Computed values

At the rev-vdW-DF2 level, Rh(cyclo[C(CHCH3)CHCHCHCH])(chd) adsorbed on Rh(111) (chd: 1,3-cyclohexadiene) shows a shortest Rh(adsorbate)–Rh(surface) bond length of 2.40 Å, a minimum bond length from adsorbed-species carbon to surface rhodium of 2.08 Å, a maximum C–C bond distance in the adsorbate of 1.53 Å and a d_max(Rh-C) within the adsorbate of 2.18 Å.

At the DFT (r2SCAN) level, a Ga atom (bonded to 5 O; 3.75 Å from the defect) at interstitial H (charge -1; as a hydroxyl; nearest metals Ga at 2.5 Å, Zn at 2.5 Å, Ga at 2.6 Å, In at 3.0 Å and Zn at 3.4 Å) in a-In–Ga–Zn–O with cation ratio In:Ga:Zn = 1:3:2 (remark: such values missed their lab check; a learned potential made the glass; metals trap two of the electrons, and in HSE06 such forms are almost never as stable as charge +1) shows a ⁷¹Ga quadrupolar coupling constant C_Q of 15.7 MHz and a quadrupolar asymmetry of 0.52.

At the r²SCAN on HSE06 geometries level, a vacancy of O next to a vacancy of Si in Si2N2O (space group Cmc21) (charge -1, spin 1/2, about C1 symmetry, nucleus: N with 2 Si at 1.63 Å, 3.05 Å from the atom with the most spin) (remark: the sign means little, as η is near 1) shows a ¹⁴N nuclear quadrupole coupling constant of 0.78 MHz.

At the binary-encounter-Bethe (BEB) theory on Hartree-Fock orbitals with an ωB97M-V threshold level, gaseous AlF (name: aluminium monofluoride) (remark: not checked against measurements) shows an electron-impact ionization rate constant (Maxwellian EEDF, Te = 2 eV) of 2.1e-16 m³/s, an electron-impact ionization rate constant (Maxwellian EEDF, Te = 3 eV) of 1.4e-15 m³/s, an electron-impact ionization rate constant (Maxwellian EEDF, Te = 5 eV) of 7.7e-15 m³/s and an electron-impact ionization rate constant (Maxwellian EEDF, Te = 10 eV) of 3.3e-14 m³/s.

At the PBE0-D3(BJ) level, the gas-phase reaction AlH2(NHtBu) → AlH + tBuNH2 (remark: not checked against measurements) shows a ΔH^‡(298 K), single step of 267.3 kJ/mol and an activation entropy ΔS‡ at T = 298 K and p = 1 bar for a single step of 5 J/(mol K).

According to LAK on r²SCAN geometries, an In atom (bonded to 5 O; 3.81 Å from the defect) at an O vacancy (charge +2; the missing O was bonded to 1 Ga and 2 Zn; nearest metals Zn at 2.0 Å, Zn at 2.0 Å, Ga at 2.6 Å, Ga at 2.9 Å and In at 3.7 Å) in amorphous InGaZnO4 (remark: such values missed their lab check, which had only other elements; a learned potential made the glass; includes a lasting rearrangement of the glass; the sign means little, as η is near 1) has a ¹¹⁵In NQCC (C_Q) of 233 MHz.

According to harmonic transition-state theory on r²SCAN+rVV10//rev-vdW-DF2, COH(ads) → CO(ads) + H(ads) on Al-terminated Al3Ti(110) (remark: the same calculation in rev-vdW-DF2 missed its lab check on barriers) has a log10 k_fwd (s⁻¹) at 200 °C of 6.8, a log10 k_fwd (s⁻¹) at 300 °C of 7.9, a log10 k_fwd (s⁻¹) at 400 °C of 8.6 and a log10 of the reverse rate constant in s⁻¹ at 300 °C, per site at unit coverages of -0.6.

At the RPBE + transition-state theory with r²SCAN vibrations level, Zr-Al divacancy in Zr4Al3 (space group No. 191) (remark: the same calculation in r2SCAN missed its lab check on diffusion in compounds) shows a log10 of the defect diffusivity in the basal plane in cm²/s at 300 °C of -14.7.

At the r²SCAN+rVV10 level, the reaction N-[C4H8O]* + HfI4 → N-HfI3* + [C4H8O]I* at a full inhibitor layer of butanal (bound by butanal → C4H8O*; 0.9 per nm²) on a-Si3N4 with 4.3 NH2/nm² and 4.3 NH/nm² (1.16 nm² cell) (remark: an unconfirmed saddle; one patch of a glass that a learned potential made; the slab has a lower form) shows a qB(reacting N, TS) from Bader charge analysis of -1.78 e, a qB(reacting C, TS) from Bader charge analysis of 0.85 e, a qB(reacting Hf, TS) from Bader charge analysis of 2.29 e and a qB(reacting I, TS) from Bader charge analysis of -0.61 e.

According to r²SCAN+rVV10, tris(acetylacetonato)ruthenium adsorbed on a full inhibitor layer of (dimethylamino)trimethylsilane (bound by SiMe3(NMe2) + H* → SiC3H9* + C2H7N; 0.7 per nm²) on methylated amorphous SiO2 with 2.8 Si-CH3/nm² and 1.4 OH/nm² (model of SiOCH) (1.45 nm² cell) (remark: crowded by its periodic images; one patch of a glass that a learned potential made; the slab may have a lower form) has a minimum interatomic distance between O of the adsorbed molecule and H of the substrate surface of 2.59 Å, an elevation of the precursor's Ru above the highest non-hydrogen atom of the undisturbed layer of 0.4 Å and a net Bader charge of the adsorbed molecule of 0.00 e.

At the harmonic transition-state theory on RPBE//rev-vdW-DF2 level, CH3CH2C(ads) → CH3CHC(ads) + H(ads) on Al-terminated RuAl(100) shows a log10 k_fwd (s⁻¹) at 200 °C of 7.0, a log10 k_fwd (s⁻¹) at 300 °C of 8.1, a log10 k_fwd (s⁻¹) at 400 °C of 8.8 and a log10 of the reverse rate constant in s⁻¹ at 300 °C, per site at unit coverages of 7.6.

According to DFT (r2SCAN), hydrogen interstitial defect in amorphous In-Ga-Zn oxide of metal composition In:Ga:Zn = 1:1:2 (charge -1, as a hydroxyl whose O is bonded to Ga at 1.85 Å, Zn at 1.97 Å, with the next O 1.65 Å from H) (remark: a learned potential made the glass; this method's wavenumbers just missed their lab check) has a harmonic O-H stretching frequency of 3091 cm-1, a d(O–H) of 0.996 Å and a Bader charge of H of 0.62 e.